First-principles data

## tetragonal Mn4Pd3Pt (P4/mmm, tetragonal)
DFT-HSE06 results
remark: not the ground state
density of states within about 0.2 eV of the Fermi energy: 0.222 states/eV per atom
maximum spin magnetic moment on a single atom: 4.458 Bohr magnetons

## Nb5Hf (C2/m)
DFT-PBEsol results
density of states within about 0.2 eV of the Fermi energy: 1.544 states/eV per atom